Compound & Space group & Case & Theory & Result \\
\hline
WCo2Rh & Cmcm & - & r2SCAN with spin–orbit coupling & orbital moments (spins along b, W) 0.016 μB; orbital moments (spins along c, W) 0.004 μB \\
Rh₂(SO₄)₃ & R3̄, rhombohedral & at 600 K & r2SCAN meta-GGA & median free path (heat carriers) 6.7 nm; median lifetime (heat carriers) 2.4 ps \\
HgZn₂TeO₆ & C2/c, monoclinic & - & r2SCAN meta-GGA & field gradient Vzz (Hg) -31.1 ×10²¹ V/m²; field gradient's asymmetry (Hg) 0.93; quadrupole coupling size (Hg) 291 MHz; highest NQR line (Hg) 165 MHz \\
Lu2Ru0.5Ti1.5O7 & Fd-3m & random alloy & r2SCAN meta-GGA & mixing energy 6.6 meV/atom; interaction parameter 0.194 eV per shared site; net spin moment 0.00 μB/atom; volume above Vegard's law 0.1 % \\